| Formula | Symmetry | System | Functional | Remark | Result |
|---|---|---|---|---|---|
| AlN(10-10) passivated with one NH2 group per top-layer Al and one H atom per top-layer N | - | reaction N-AlMeCl* + NH2 → N-AlMe(NH2)* + Cl (ligand's substitution by a radical; following N-H* + AlMe2Cl → N-AlMeCl* + CH4; the grafted Al is bonded to one N and one NH2 of the surface), in-plane supercell area of 0.93 nm² | r2SCAN+rVV10 | charges from the smooth valence density | q_Bader(reacting Al) at the TS 2.38 e; q_Bader(reacting Cl) at the TS -0.56 e; q_Bader(reacting N) at the TS -1.21 e |
| a-InGaZnO (In:Ga:Zn = 3:1:1) | - | Zn atom (bonded to 5 O at 1.91 to 2.49 Å), quenched, defect-free, sample ID 8 | HSE06 on r2SCAN geometries | such values missed their lab check; a learned potential made the glass | C_Q (e²qQ/h) of ⁶⁷Zn -19.4 MHz |
| Ni3Si (trinickel silicide) | Pm-3m | rhenium in an interstitial position | optB86b-vdW on r2SCAN geometries | not checked against measurements; it pushes an atom of Ni off its site | heat of solution of Re from bulk rhenium 4.73 eV |
| aqueous cleavage of the Ga-N bond of [Ga(OH)3-NH2]⁻ (a cluster model of GaN in an alkali) by F⁻ | - | pathway with the entering group first bound to the metal, at 1 M etchant with 3 more explicit waters | ωB97M-V/SMD//B3LYP-D4 | this method missed its lab check; continuum solvation is poor at so high a charge; includes the metal's uptake of water; the metal may hold too few waters | Gibbs energy of activation Δ‡G for TS1 measured from the isolated reactants (formation of the Ga-F bond, 25 °C) 39.8 kJ mol⁻¹ |